crystal; space group; theory; atomic volume [A^3/atom]
monoclinic PbSrBa₂S₄; P2/m, No. 10; vdW-DF3-opt1; 29.1
monoclinic ordered TiPtS₁.₅Se₂.₅; Pm, No. 6; r²SCAN+D3(BJ); 20.8
hexagonal Sn₂Cu₂Ni; P6̄m2, No. 187; AM05; 15.9
monoclinic PbIn₂HgCl₄; C2/m, No. 12; DFT (r2SCAN); 30.1